Computed values

## rhombohedral GeSe, temperature: 300, bands: hse06, carriers: holes, doping: 19
strained cells' stresses (r²SCAN+rVV10) results
longitudinal (P-wave) modulus fed into AMSET: 76 GPa

## NaAlSn5 (space group P2_1, No. 4)
strained cells' stresses (r²SCAN+rVV10) results
longitudinal (P-wave) modulus fed into AMSET: 71 GPa

## CdSbP (space group P4_12_12, No. 92), temperature: 600, bands: hse06, carriers: electrons, doping: 19
strained cells' stresses (r²SCAN) results
longitudinal (P-wave) modulus fed into AMSET: 75 GPa

## Zn4GeO6 (space group I-42d, No. 122), temperature: 300, bands: hse06, carriers: electrons, doping: 19
strained cells' stresses (r²SCAN) results
longitudinal (P-wave) modulus fed into AMSET: 164 GPa